revTPSS run on In2CN2O2 [P63/mmc] (remark: doubtful: it includes the strain energy of another functional's geometry) finished: enthalpy of formation = -0.66 eV per atom
mBEEF run on LuTaAs2 [P63/mmc] finished: enthalpy of formation = -0.85 eV per atom
MS2 run on KInCl4 [I-4] (remark: doubtful: it includes the strain energy of another functional's geometry) finished: enthalpy of formation = -1.51 eV per atom
PET-OMat-S (machine-learned potential) run on Zr4Sn2CN [P-3m1] finished: enthalpy of formation = -1.01 eV per atom
MACE-MPA-0 (machine-learned potential) run on Rb2Li2SnO4 [C2/m] finished: enthalpy of formation = -1.75 eV per atom
LDA run on TiZr2S6 [C2/m] (remark: doubtful: it includes the strain energy of another functional's geometry) finished: enthalpy of formation = -1.58 eV per atom
LDA run on Zr3Pd4P4 [I-42m] (remark: doubtful: it includes the strain energy of another functional's geometry) finished: enthalpy of formation = -0.88 eV per atom
SevenNet-0 (machine-learned potential) run on LaYNb2O8 [I-4] finished: enthalpy of formation = -3.12 eV per atom
r2SCAN+SOC run on Pd2CuZn6 [P-62m] finished: enthalpy of formation = -0.27 eV per atom
r²SCAN run on K2TlAsI6 [R3] finished: enthalpy of formation = -1.02 eV per atom
GGA-PBEsol run on Sr2Ir [Fm-3m] finished: enthalpy of formation = -0.02 eV per atom
vdW-DF-cx run on YVO4 [I41/amd] (remark: doubtful: it includes the strain energy of another functional's geometry) finished: enthalpy of formation = -3.17 eV per atom
r²SCAN run on BaInO6I [P312] finished: enthalpy of formation = -1.55 eV per atom
r2SCAN+D3(BJ) run on Ru2Ti2CN [Pm] finished: enthalpy of formation = -0.63 eV per atom
PET-OMAD-S (machine-learned potential) run on magnesium boron nitride [P4/mmm] finished: enthalpy of formation = -0.91 eV per atom
AM05 run on AlAgSeS [P3m1] finished: enthalpy of formation = -0.56 eV per atom